Computed values

r2SCAN+rVV10 run on initially bare TiN(100), after adsorbing 8.4 I per nm², 0.71 nm² cell finished: average Bader charge on added I atoms coordinated to 1 Ti = -0.27 e, mean I-Ti bond length for added iodine bonded to 1 Ti = 2.895 Å
r2SCAN+rVV10 run on initially bare 4H-SiC(11-20), after adsorbing 7.5 H per nm², 1.07 nm² cell finished: average Bader charge on added H atoms coordinated to 1 C = 0.04 e, mean H-C bond length for added hydrogen bonded to 1 C = 1.098 Å
r2SCAN+rVV10 run on slab of GaN(0001) passivated with NH2 on ¾ of its uppermost Ga atoms and NH3 on the remaining ¼, after one-for-one replacement of NH2 by Cl to a coverage of 5.7 Cl/nm², 1.05 nm² supercell (remark: the polar slab has an unscreened field) finished: average Bader charge on added Cl atoms coordinated to 1 Ga = -0.64 e, mean Cl-Ga bond length for added chlorine bonded to 1 Ga = 2.217 Å
r2SCAN+rVV10 run on diamond(100)-(2×1), with one H on each dimer atom, after replacing 15.8 H per nm² by Br, 1.01 nm² cell (remark: a rebuilt layer, which a real surface needn't reach) finished: average Bader charge on added Br atoms coordinated to 1 C = -0.04 e, mean Br-C bond length for added bromine bonded to 1 C = 1.946 Å
r2SCAN+rVV10 run on HCl/a-Al2O3 (coverage 14.4 nm⁻², clean starting surface), 1.11 nm² supercell (remark: a rebuilt layer, which a real surface needn't reach; one patch of a glass that a learned potential made) finished: average Bader charge on added Cl atoms coordinated to 1 Al = -0.80 e, mean Cl-Al bond length for added chlorine bonded to 1 Al = 2.148 Å
r2SCAN+rVV10 run on initially bare bixbyite In2O3(111), after adsorbing 6.8 HCl per nm², 1.78 nm² cell (remark: a rebuilt layer, which a real surface needn't reach) finished: average Bader charge on added Cl atoms coordinated to 1 In = -0.60 e, mean Cl-In bond length for added chlorine bonded to 1 In = 2.365 Å
r2SCAN+rVV10 run on fluorinated anatase TiO2(001) with 4.7 terminal F per nm², after adsorption of 6.2 HF per nm², 1.28 nm² supercell (remark: a rebuilt layer, which a real surface needn't reach) finished: average Bader charge on added F atoms coordinated to 2 Ti = -0.73 e, mean F-Ti bond length for added fluorine bonded to 2 Ti = 1.955 Å
r2SCAN+rVV10 run on reconstructed hydroxylated tetragonal SrTiO3(001) with SrO termination, μ2-OH bridging two Sr plus lattice OH, after adsorption of 5.0 HF/nm², 1.21 nm² supercell (remark: a rebuilt layer, which a real surface needn't reach) finished: average Bader charge on added H atoms coordinated to 1 O = 0.63 e, mean H-O bond length for added hydrogen bonded to 1 O = 0.988 Å
r2SCAN+rVV10 run on initially bare hexagonal La2O3(0001), after adsorbing 3.3 HBr per nm², 1.20 nm² cell (remark: a rebuilt layer, which a real surface needn't reach) finished: average Bader charge on added H atoms coordinated to 1 O = 0.57 e, mean H-O bond length for added hydrogen bonded to 1 O = 0.963 Å
r2SCAN+rVV10 run on initially bare GaAs(110), after adsorbing 3.0 F per nm², 1.35 nm² cell (remark: a rebuilt layer, which a real surface needn't reach) finished: average Bader charge on added F atoms coordinated to 1 Ga = -0.73 e, mean F-Ga bond length for added fluorine bonded to 1 Ga = 1.754 Å
r2SCAN+rVV10 run on H-terminated Ge(100)-(2×1) (one H on each dimer atom) after adsorption of 3.1 O per nm², 1.28 nm² supercell (remark: a rebuilt layer, which a real surface needn't reach) finished: average Bader charge on added O atoms bonded to 1 Ge and 1 H = -1.21 e, O–H bond length averaged over added O with 1 Ge and 1 H neighbours = 0.966 Å, avg. O–Ge bond length, added O coordinated by 1 Ge and 1 H atoms = 1.792 Å
r2SCAN+rVV10 run on HCl-treated MoO3(010) (alpha phase, bare before treatment, 0.8 molecules adsorbed per nm²), 1.29 nm² supercell (remark: the slab may be too thin) finished: average Bader charge on added Cl atoms coordinated to 1 H = -0.30 e, mean Cl-H bond length for added chlorine bonded to 1 H = 1.283 Å